Relaxed structures from a DFT study of P on Si's site next to a vacancy of Si in SiC (P63mc); 4H polytype

They can include metastable forms, forms that only their symmetry keeps from distorting, and reference structures, such as a clean host or a free molecule. Many lattices were held, and may come from another functional. Learned potentials proposed many of the starting structures, and made any amorphous part.

A supercell with the defect (48 C, 1 P and 46 Si atoms, charge -1, net moment 2 μB), relaxed in r2SCAN:
95
Lattice="9.2337 5.3311 0 -9.2337 5.3311 0 0 5.3311 10.0772" pbc="T T T"
Si -4.602 2.665 0.013
Si 1.536 2.665 0.002
Si 4.616 2.678 0.013
Si -6.145 5.336 0.006
Si 0.006 5.339 0.003
Si 3.085 5.324 0.018
Si -1.534 8.011 0.01
C -1.543 2.651 1.868
C 1.535 2.663 1.896
C -6.156 5.329 1.899
C -3.079 5.33 1.888
C -0.002 5.329 1.896
C 3.07 5.327 1.903
C -4.626 7.992 1.899
C -1.536 7.992 1.896
C 1.538 7.995 1.892
C 4.617 7.999 1.899
C -0.014 10.663 1.871
C 6.138 5.318 2.015
Si -0.01 1.768 2.509
Si -4.614 4.44 2.524
Si -1.542 4.427 2.503
Si 1.538 4.441 2.525
Si 4.635 4.453 2.511
Si -6.157 7.107 2.523
Si -3.079 7.111 2.513
Si -0.002 7.108 2.518
Si 3.082 7.105 2.52
Si 6.153 7.066 2.492
Si -1.574 9.787 2.492
Si 1.527 9.776 2.509
C -1.54 4.438 4.404
C 1.532 4.441 4.425
C -6.16 7.105 4.419
C -3.079 7.109 4.411
C 0.004 7.104 4.415
C 3.08 7.108 4.418
C 6.157 7.12 4.418
C -4.637 9.764 4.429
C -1.526 9.761 4.426
C 1.54 9.771 4.41
C 4.625 9.78 4.425
C -0.002 12.433 4.411
Si -3.066 5.339 5.034
Si -0.009 5.33 5.024
Si 3.077 5.328 5.045
Si -7.7 7.993 5.04
Si -4.623 8.002 5.04
Si -1.538 7.994 5.025
Si 1.542 7.997 5.039
Si 4.625 7.999 5.039
Si 7.691 7.992 5.034
Si -3.081 10.661 5.014
Si -0.001 10.655 5.039
Si 3.078 10.662 5.037
C -0.041 5.35 6.926
C -1.542 7.95 6.927
C -4.615 7.998 6.922
C 1.54 7.999 6.931
C 4.622 8.011 6.923
C -6.166 10.669 6.933
C -3.073 10.657 6.921
C 0.003 10.655 6.93
C 3.092 10.661 6.921
C 6.22 10.698 6.949
C -1.532 13.327 6.919
C 1.538 13.335 6.931
P -1.504 6.241 7.608
Si 1.536 6.232 7.581
Si -6.152 8.889 7.567
Si -3.089 8.883 7.563
Si 0.007 8.882 7.578
Si 3.085 8.891 7.566
Si 6.171 8.892 7.577
Si -4.613 11.559 7.564
Si -1.538 11.552 7.563
Si 1.547 11.551 7.569
Si 4.63 11.561 7.577
Si -0.011 14.211 7.567
C -1.367 6.32 9.297
C 6.155 8.715 9.403
C 4.463 11.639 9.404
C 1.564 6.217 9.467
C -6.15 8.897 9.46
C -3.074 8.893 9.45
C 0.008 8.912 9.463
C 3.074 8.885 9.459
C -4.615 11.548 9.458
C -1.527 11.549 9.457
C 1.538 11.556 9.463
C 0.007 14.219 9.453
Si -0.022 5.347 10.044
Si -1.536 7.972 10.042
Si -3.071 10.668 10.071
Si 1.548 13.331 10.076

A supercell with the defect (48 C, 1 P and 46 Si atoms, charge -1, net moment 2 μB), relaxed in HSE06:
95
Lattice="9.2337 5.3311 0 -9.2337 5.3311 0 0 5.3311 10.0772" pbc="T T T"
Si -4.603 2.67 0.014
Si 1.536 2.665 0.003
Si 4.613 2.675 0.015
Si -6.144 5.336 0.006
Si 0.007 5.34 0.003
Si 3.081 5.324 0.02
Si -1.531 8.008 0.012
Si 1.548 8.001 -0.001
C -1.543 2.65 1.868
C 1.535 2.663 1.897
C -6.156 5.329 1.9
C -3.078 5.33 1.889
C -0.002 5.329 1.897
C 3.07 5.327 1.904
C -4.626 7.992 1.901
C -1.535 7.992 1.897
C 1.538 7.996 1.892
C 4.617 7.999 1.9
C -0.014 10.663 1.871
C 6.137 5.317 2.012
Si -0.01 1.768 2.509
Si -4.614 4.44 2.524
Si -1.542 4.426 2.503
Si 1.538 4.44 2.526
Si 4.637 4.454 2.513
Si -6.157 7.107 2.524
Si -3.079 7.111 2.513
Si -0.002 7.108 2.519
Si 3.082 7.105 2.52
Si 6.154 7.063 2.492
Si -1.576 9.788 2.493
Si 1.526 9.776 2.509
C -1.539 4.438 4.404
C 1.532 4.441 4.426
C -6.16 7.105 4.42
C -3.079 7.109 4.412
C 0.004 7.104 4.416
C 3.08 7.108 4.419
C 6.157 7.121 4.418
C -4.639 9.764 4.43
C -1.525 9.761 4.426
C 1.54 9.771 4.411
C 4.625 9.78 4.426
C -0.001 12.433 4.412
Si -3.065 5.339 5.034
Si -0.009 5.33 5.024
Si 3.077 5.328 5.046
Si -7.7 7.993 5.04
Si -4.623 8.002 5.039
Si -1.538 7.994 5.024
Si 1.542 7.997 5.039
Si 4.625 7.998 5.038
Si 7.692 7.992 5.033
Si -3.08 10.661 5.01
Si -0.001 10.655 5.04
Si 3.078 10.661 5.037
C -0.044 5.351 6.926
C -1.542 7.947 6.927
C -4.615 7.998 6.922
C 1.54 7.999 6.931
C 4.622 8.011 6.923
C -6.167 10.669 6.934
C -3.073 10.657 6.92
C 0.003 10.655 6.931
C 3.092 10.662 6.921
C -1.531 13.327 6.919
C 1.537 13.336 6.931
C 6.223 10.7 6.95
P -1.504 6.241 7.604
Si 1.534 6.233 7.583
Si -6.152 8.89 7.567
Si -3.088 8.883 7.563
Si 0.006 8.881 7.579
Si 3.084 8.89 7.567
Si 6.172 8.891 7.572
Si -4.613 11.559 7.564
Si -1.538 11.552 7.563
Si 1.547 11.551 7.57
Si 4.63 11.562 7.572
Si -0.011 14.212 7.568
C -1.362 6.323 9.293
C 6.156 8.709 9.402
C 4.459 11.642 9.403
C 1.565 6.217 9.468
C -6.15 8.898 9.46
C -3.073 8.893 9.45
C 0.009 8.914 9.464
C 3.074 8.885 9.46
C -4.615 11.548 9.458
C -1.526 11.549 9.457
C 1.538 11.557 9.463
C 0.007 14.219 9.453
Si -0.021 5.349 10.043
Si -1.534 7.973 10.041
Si -3.07 10.668 10.072

A supercell with the defect (48 C, 1 P and 46 Si atoms, charge -1, net moment 2 μB), relaxed in PBEsol:
95
Lattice="9.2337 5.3311 0 -9.2337 5.3311 0 0 5.3311 10.0772" pbc="T T T"
Si 1.534 2.664 0.001
Si 4.618 2.685 0.008
Si -6.142 5.335 0.005
Si 0.006 5.341 0.002
Si 3.091 5.326 0.013
Si -1.541 8.017 0.005
Si 4.635 7.986 0.009
C -1.544 2.651 1.866
C 1.533 2.662 1.896
C -6.157 5.328 1.898
C -3.08 5.33 1.886
C -0.003 5.328 1.895
C 3.067 5.326 1.902
C -4.628 7.991 1.897
C -1.536 7.991 1.894
C 1.538 7.995 1.891
C 4.616 8.001 1.898
C -0.014 10.662 1.869
C 6.135 5.318 2.022
Si -0.011 1.768 2.509
Si -4.615 4.441 2.523
Si -1.543 4.428 2.501
Si 1.535 4.44 2.524
Si 4.622 4.446 2.513
Si -6.159 7.106 2.522
Si -3.081 7.111 2.511
Si -0.002 7.107 2.517
Si 3.081 7.104 2.519
Si 6.151 7.078 2.493
Si -1.565 9.78 2.493
Si 1.528 9.775 2.508
C -1.54 4.437 4.4
C 1.532 4.44 4.424
C -6.16 7.105 4.418
C -3.08 7.109 4.408
C 0.003 7.104 4.414
C 3.08 7.107 4.417
C 6.156 7.119 4.415
C -4.637 9.764 4.427
C -1.528 9.762 4.423
C 1.539 9.771 4.409
C 4.624 9.78 4.423
C -0.002 12.433 4.41
Si -3.066 5.338 5.033
Si -0.01 5.329 5.023
Si 3.075 5.329 5.046
Si -7.699 7.993 5.041
Si -4.623 7.998 5.041
Si -1.54 7.992 5.023
Si 1.541 7.996 5.039
Si 4.623 8 5.039
Si 7.692 7.994 5.035
Si -3.082 10.661 5.013
Si -0.001 10.656 5.04
Si 3.078 10.661 5.038
C -0.045 5.35 6.925
C -1.544 7.946 6.925
C -4.614 7.994 6.923
C 1.538 7.997 6.93
C 4.623 8.013 6.923
C -6.167 10.668 6.934
C -3.074 10.657 6.918
C 0.002 10.654 6.93
C 3.094 10.661 6.922
C 6.224 10.7 6.943
C -1.534 13.328 6.919
C 1.538 13.334 6.931
P -1.507 6.239 7.6
Si 1.532 6.231 7.582
Si -6.15 8.887 7.568
Si -3.089 8.882 7.562
Si 0.004 8.879 7.578
Si 3.083 8.89 7.566
Si 6.17 8.897 7.585
Si -4.613 11.561 7.564
Si -1.539 11.554 7.563
Si 1.548 11.55 7.57
Si 4.633 11.556 7.587
Si -0.011 14.211 7.566
C -1.369 6.318 9.295
C 6.152 8.744 9.413
C -3.074 8.895 9.449
C 4.487 11.621 9.416
C 1.563 6.214 9.468
C -6.146 8.894 9.46
C 0.006 8.912 9.464
C 3.069 8.883 9.458
C -4.615 11.551 9.457
C -1.528 11.553 9.457
C 1.539 11.554 9.463
C 0.009 14.217 9.452
Si -0.019 5.345 10.042
Si -1.538 7.975 10.04
Si -3.072 10.67 10.069
Si 1.55 13.329 10.075

A supercell with the defect (48 C, 1 P and 46 Si atoms, charge -1, net moment 2 μB), relaxed in RPBE:
95
Lattice="9.2337 5.3311 0 -9.2337 5.3311 0 0 5.3311 10.0772" pbc="T T T"
Si 1.535 2.664 0.001
Si 4.619 2.685 0.009
Si -6.143 5.335 0.005
Si 0.006 5.341 0.002
Si 3.092 5.325 0.014
Si -1.541 8.018 0.006
Si 4.635 7.987 0.01
C -1.544 2.651 1.867
C 1.534 2.662 1.896
C -6.157 5.328 1.898
C -3.079 5.33 1.887
C -0.003 5.328 1.895
C 3.068 5.326 1.902
C -4.627 7.992 1.898
C -1.536 7.992 1.895
C 1.538 7.995 1.892
C 4.616 8 1.898
C -0.014 10.662 1.87
C 6.136 5.318 2.006
Si -0.011 1.768 2.509
Si -4.614 4.441 2.523
Si -1.543 4.427 2.502
Si 1.536 4.44 2.524
Si 4.627 4.449 2.511
Si -6.158 7.106 2.523
Si -3.081 7.111 2.512
Si -0.002 7.107 2.517
Si 3.081 7.104 2.52
Si 6.152 7.073 2.491
Si -1.569 9.783 2.492
Si 1.527 9.775 2.509
C -1.54 4.437 4.401
C 1.532 4.44 4.424
C -6.16 7.105 4.418
C -3.08 7.109 4.409
C 0.003 7.104 4.414
C 3.08 7.108 4.418
C 6.157 7.118 4.414
C -4.636 9.764 4.426
C -1.528 9.763 4.422
C 1.539 9.772 4.409
C 4.624 9.78 4.424
C -0.002 12.433 4.41
Si -3.066 5.338 5.033
Si -0.009 5.329 5.023
Si 3.076 5.329 5.045
Si -7.699 7.993 5.04
Si -4.622 7.999 5.04
Si -1.54 7.993 5.023
Si 1.541 7.997 5.039
Si 4.624 7.999 5.039
Si 7.691 7.993 5.035
Si -3.081 10.661 5.012
Si -0.001 10.656 5.04
Si 3.079 10.661 5.038
C -0.042 5.349 6.925
C -1.543 7.95 6.925
C -4.614 7.995 6.924
C 1.539 7.998 6.93
C 4.623 8.012 6.923
C -6.166 10.668 6.934
C -3.073 10.657 6.918
C 0.002 10.655 6.93
C 3.093 10.661 6.923
C 6.221 10.698 6.944
C -1.534 13.328 6.92
C 1.538 13.334 6.931
P -1.507 6.238 7.605
Si 1.533 6.231 7.582
Si -6.15 8.887 7.568
Si -3.089 8.884 7.563
Si 0.005 8.88 7.578
Si 3.083 8.89 7.567
Si 6.17 8.896 7.585
Si -4.613 11.561 7.564
Si -1.539 11.554 7.563
Si 1.548 11.55 7.57
Si 4.633 11.556 7.586
Si -0.01 14.21 7.567
C -1.383 6.31 9.305
C 6.153 8.75 9.415
C -3.074 8.894 9.45
C 4.493 11.618 9.418
C 1.562 6.215 9.468
C -6.146 8.894 9.46
C 0.006 8.911 9.464
C 3.071 8.884 9.458
C -4.615 11.551 9.457
C -1.528 11.554 9.457
C 1.54 11.554 9.463
C 0.008 14.218 9.453
Si -0.022 5.345 10.043
Si -1.538 7.972 10.041
Si -3.071 10.67 10.07
Si 1.549 13.33 10.075
